DFT results

Within r2SCAN, BeCu₈Pt₁₆Lu₇ in No. 8 is found to have an E_f of -0.84 eV/atom.

Within PBEsol, Zr₅Hf₄ in No. 194 is found to have a shear elastic modulus of 44 GPa and an elastic modulus of 115 GPa.

the Al₂Fe₄Ta(0001) surface in No. 166 was studied in r2SCAN, where its E_surf equals 2.53 J/m^2.

Within r2SCAN, GaZnSr₃AsO₄ in No. 129 is found to have a crystal density of 5.51 g/cm^3, a signed distance to the hull of all other phases (positive above) of 20 meV/atom and a cohesive energy of 4.63 eV/atom.